Computed values

Crystal  Space group  System  Functional  Remark  Result
Ta2W2MoSi10  Fmm2, No. 42  neutral vacancy on the Si sublattice (next to 3 Mo, 5 Si, 1 Ta and 1 W), 45-atom supercell, referenced to the pure elements  MACE-MPA-0 (machine-learned potential)  -  formation energy 2.02 eV
Zr2PdGe2  C2/m, No. 12  neutral vacancy on the Zr sublattice (15-fold site), 30-atom supercell, referenced to the pure elements  PET-MAD-S 1.6 (machine-learned potential)  -  formation energy 3.46 eV
HfTi3C2As2  P3m1, No. 156  (11-20) surface, 8.0 Å slab  DFT-HSE06  -  work function 4.22 eV
PtIn5  I4/mcm  -  PET-MAD-S 1.6 (machine-learned potential)  -  shear modulus (Hill average) 20.53 GPa; Young's modulus (Hill average) 55.66 GPa; elastic constant C11 94.79 GPa; elastic constant C12 30.05 GPa; elastic constant C13 57.95 GPa; elastic constant C33 118.1 GPa
Mo4Se7S  R3m  sheet, 1 layer  rev-vdW-DF2  -  cleavage energy 0.34 J/m²
Ge3Se2Te  P21/m, No. 11  S atom occupying a Te lattice site, 1 out of 8  DFT-r2SCAN  doubtful: it includes the strain energy of another functional's geometry  substitution energy -0.48 eV
Ca3Ag2  P4/mbm, No. 127  -  PET-OMat-S (machine-learned potential)  -  bulk modulus 29 GPa
Ag4Cu  Pmmm, No. 47  (110) surface, 6.8 Å slab  DFT-r2SCAN  -  surface energy 0.98 J/m²